First-principles data

Q: What does revPBE give for VCuO2 (space group P63/mmc) (at 3 GPa)?
A: The mean density of states in a window of roughly ±0.2 eV centred on EF is 0.645 states/eV per atom, the spin polarization near the Fermi level is 99.77 % and the maximum local spin moment is 1.786 Bohr magnetons.

Task: estimate the DFT-r2SCAN result for Ba2FeCoO6 (space group #225).
Answer: mean density of states in a window of roughly ±0.2 eV centred on EF 0.400 states/eV per atom, spin polarization near the Fermi level -59.81 % and maximum local spin moment 2.898 Bohr magnetons

Task: estimate the WC result for AuAgSn3 (space group #5) ([001]–[010] shear strain: +1.2%).
Answer: mean density of states in a window of roughly ±0.2 eV centred on EF 0.378 states/eV per atom, elastic strain energy 0.145 meV/atom and shear stress τ 0.180 GPa

Task: estimate the DFT (LDA) result for NiAs-type RhBi (at the lattice parameters of NiBi).
Answer: mean density of states in a window of roughly ±0.2 eV centred on EF 0.513 states/eV per atom and mean magnitude of the group velocity on the Fermi surface 7.289 10⁵ m/s

Task: estimate the DFT-PBEsol result for HfZrV2Si4 (space group #47) (at the lattice parameters of HfZrTi2Si4).
Answer: mean density of states in a window of roughly ±0.2 eV centred on EF 0.678 states/eV per atom

Q: What does DFT-PBEsol give for CoNiSi4 (space group #123) (uniaxial [100] strain of -2.4%)?
A: The mean density of states in a window of roughly ±0.2 eV centred on EF is 0.175 states/eV per atom, the elastic strain energy is 5.793 meV/atom and the stress along the uniaxial loading direction (positive for tension) is -5.665 GPa.

Task: estimate the DFT-PBEsol result for niobium subcarbide (Nb2C) (space group #164) (P = 6 GPa).
Answer: mean density of states in a window of roughly ±0.2 eV centred on EF 0.482 states/eV per atom and mean magnitude of the group velocity on the Fermi surface 3.064 10⁵ m/s

Task: estimate the DFT-PBEsol result for Li4CaMgSi2 (space group #160) ((0001) biaxial strain, ε∥ = +2%, ε⊥ = 0).
Answer: mean density of states in a window of roughly ±0.2 eV centred on EF 0.141 states/eV per atom, elastic strain energy 3.878 meV/atom and avg. in-plane stress (+ = tension) 1.843 GPa

Task: estimate the WC result for an ultrathin sheet of HfMoSe2Te2.
Answer: mean density of states in a window of roughly ±0.2 eV centred on EF 0.619 states/eV per atom

Task: estimate the DFT-r2SCAN result for antifluorite diiridium phosphide.
Answer: mean density of states in a window of roughly ±0.2 eV centred on EF 0.266 states/eV per atom and mean magnitude of the group velocity on the Fermi surface 11.04 10⁵ m/s

Q: What does LDA+SOC give for TaNbS2Te2 (space group #156)?
A: The mean density of states in a window of roughly ±0.2 eV centred on EF is 0.970 states/eV per atom.

Task: estimate the AM05 result for NbTi3Si2Ge2 (space group #47) (remark: doubtful: the k-mesh, or the interpolation on it, may be too coarse).
Answer: mean density of states in a window of roughly ±0.2 eV centred on EF 0.616 states/eV per atom

Q: What does DFT-PBE give for RuNbO4 (space group #65) (P = 10 GPa)?
A: The mean density of states in a window of roughly ±0.2 eV centred on EF is 0.662 states/eV per atom and the spin polarization near the Fermi level is -22.77 %.

Q: What does DFT-PBE give for CoPtCu6 (space group #187) (+0.75% (0001) biaxial strain)?
A: The mean density of states in a window of roughly ±0.2 eV centred on EF is 0.823 states/eV per atom, the spin polarization near the Fermi level is -61.75 %, the maximum local spin moment is 1.587 Bohr magnetons, the elastic strain energy is 1.114 meV/atom and the avg. in-plane stress (+ = tension) is 2.129 GPa.

Q: What does DFT-r2SCAN give for tungsten triselenide (WSe3) (space group #129)?
A: The mean density of states in a window of roughly ±0.2 eV centred on EF is 0.314 states/eV per atom.

Q: What does r2SCAN+SOC give for AlGaBi2 (space group #123)?
A: The mean density of states in a window of roughly ±0.2 eV centred on EF is 0.520 states/eV per atom.